Simulation summary

When Pd at the Zn position in ZnV2O4 [#141] (1 in 4) is calculated with DFT (r2SCAN) (remark: not the ground state), the DOS spin polarization near E_F is 99.94 %, the net spin magnetization integrated over the cell is 14 μB and the highest spin magnetic moment among all atomic sites is 1.577 μB.
We ran hybrid DFT (HSE06) on NaCl-type NpTe(110) (10.8 Å film) and found that its DOS spin polarization near E_F is 38.04 % and its highest spin magnetic moment among all atomic sites is 3.981 μB.
When Fe at the Rh position in cubic Laves phase LaRh2 (1 in 16) is calculated with r²SCAN+rVV10, the DOS spin polarization near E_F is -10.15 %, the net spin magnetization integrated over the cell is 3.304 μB and the highest spin magnetic moment among all atomic sites is 3.124 μB.
When a neutral Ti-on-Mg antisite (site 2 of 2) in Mg7TiH16 [Fm-3m] (24-atom cell) is calculated with hybrid DFT (HSE06) (remark: doubtful), the DOS spin polarization near E_F is -34.77 %.
We ran hybrid DFT (HSE06) on MnAuAg(110) [#107] (11.7 Å film) (remark: doubtful) and found that its DOS spin polarization near E_F is -18.33 %.
We ran hybrid DFT (HSE06) on Mn at the Pd position in PdAl2 [#225] (1 in 16) and found that its DOS spin polarization near E_F is -3.97 % and its highest spin magnetic moment among all atomic sites is 4.013 μB.
We ran DFT (PBEsol) on the (11-20) surface of Co4NiCu2 [R3m] (3.7 Å film) (remark: doubtful) and found that its DOS spin polarization near E_F is -68.12 %.
When Ti3CrRu4(110) [#123] (6.4 Å film) is calculated with DFT (r2SCAN) (remark: doubtful), the DOS spin polarization near E_F is 14.05 %.
We ran DFT (r2SCAN) on Pb substituting for In (site 1 of 2) in Sc12CuIn3 [P4/mmm] (1 in 6) (remark: doubtful: the average over energy may be far from the value at the Fermi level itself, and can even change the other way) and found that its DOS spin polarization near E_F is 45.94 %.
When the neutral Li interstitial in TiBiAl2O6 [#146] (40-atom cell) is calculated with DFT (r2SCAN), the DOS spin polarization near E_F is 96.15 %, the net spin magnetization integrated over the cell is 5 μB and the highest spin magnetic moment among all atomic sites is 0.951 μB.
We ran DFT (PBEsol) on the (110) surface of CrPt5 [P4/mmm] (7.7 Å film) (remark: doubtful: the cells may be in different spin or electronic states, so their differences needn't come from the stated change) and found that its DOS spin polarization near E_F is -1.38 % and its highest spin magnetic moment among all atomic sites is 2.717 μB.
When rocksalt GdP(110) (10.0 Å film) is calculated with DFT (PBEsol) (remark: doubtful), the DOS spin polarization near E_F is 19.64 %.
We ran DFT (PBEsol) on LaCeNi2Bi2 [P-4m2] and found that its DOS spin polarization near E_F is 56.95 % and its LaNiBi–CeNiBi mixing energy (F-43m endmembers as reference) is 6.696 meV atom⁻¹.
We ran DFT-LDA on Te at the S position (next to 1 Cu and 3 Ti) in Cu2Ti3CrS8 [#166] (1 in 16) (remark: not the ground state; doubtful) and found that its DOS spin polarization near E_F is 3.46 % and its net spin magnetization integrated over the cell is 5.676 μB.
We ran DFT (PBEsol) on Ca7ZnRu2O12 [#155] and found that its DOS spin polarization near E_F is -74.02 %, its highest spin magnetic moment among all atomic sites is 1.335 μB and its Ca4RuO6–Zn4RuO6 mixing energy (R-3c endmembers as reference) is -25.43 meV atom⁻¹.
We ran DFT (r2SCAN) on KTiF2Cl2 [#123] and found that its DOS spin polarization near E_F is 99.50 % and its highest spin magnetic moment among all atomic sites is 0.769 μB.
We ran DFT (r2SCAN) on Co6PdNi(11-20) [#156] (5.0 Å film) (remark: doubtful) and found that its DOS spin polarization near E_F is -73.20 %.
When Al at the In position in U2Ni2In [#127] (1 in 6) is calculated with BEEF-vdW (remark: doubtful: the average over energy may be far from the value at the Fermi level itself, and can even change the other way), the DOS spin polarization near E_F is 61.01 %.
When Cr substituting for Ge in Ni2Ge [P63/mmc] (25% Cr) is calculated with HSEsol, the DOS spin polarization near E_F is -5.54 % and the highest spin magnetic moment among all atomic sites is 3.117 μB.
When CoCu8(001) [#139] (3.6 Å film) is calculated with DFT (PBEsol), the DOS spin polarization near E_F is -64.32 % and the highest spin magnetic moment among all atomic sites is 1.674 μB.
When FePt4Ni3(100) [#139] (3.8 Å film) is calculated with HSEsol (remark: doubtful), the DOS spin polarization near E_F is -36.35 %.
We ran EV93 on Ni at the Cr position in CrTiWN3 [#156] (1 in 4) (remark: doubtful: the result may owe much to the strain of another method's geometry) and found that its DOS spin polarization near E_F is 27.98 %, its net spin magnetization integrated over the cell is 6.122 μB and its highest spin magnetic moment among all atomic sites is 1.997 μB.
When Fe(10-10) [#191] (7.8 Å film) is calculated with DFT (r2SCAN) (remark: doubtful), the DOS spin polarization near E_F is -68.14 %.
When a neutral Mn antisite on the Cr site in MnCr2TeO8 [#65] (24-atom cell) is calculated with r²SCAN+rVV10 (remark: not the ground state; doubtful: the average over energy may be far from the value at the Fermi level itself, and can even change the other way), the DOS spin polarization near E_F is 93.00 %.